Calculated properties

- orthorhombic MgRuIn (Pmmm): HISS lowest zone-center optical phonon frequency (negative if imaginary) 135.3 cm-1